Calculated properties

r²SCAN ΔSCF on r²SCAN+rVV10 geometries run on bare CoSi2(111), ending in a Si-Co-Si trilayer, surface Co atom (bonded to 7 Si, and to I of the adsorbate; 0.5 Å below the adsorbate-free surface's top heavy atom; one of 2 alike) beside reacted SiH2I2 (split into SiH2 (on Co and Si) and 2 × I (on Co and Si)), coverage 0.91 per nm² (remark: its lab check passed, but had no case like this; its calibration, in a metal, may not carry over; other products may be lower) finished: Co 2p3/2 core-level binding energy relative to EF (calibrated against one experimental peak) = 778.36 eV
PBEsol ΔSCF on r²SCAN+rVV10 geometries run on pristine Co(0001), surface Co atom (bonded to 9 Co, and to O of the adsorbate; 0.1 Å above the adsorbate-free surface's top heavy atom; one of 4 alike) beside reacted H2O2 (split into 2 × OH (on Co)), coverage 1.19 per nm² (remark: its calibration, in a metal, may not carry over; other products may be lower; about the mean of a spin-split line) finished: Co 2p3/2 core-level binding energy relative to EF (calibrated against one experimental peak) = 778.19 eV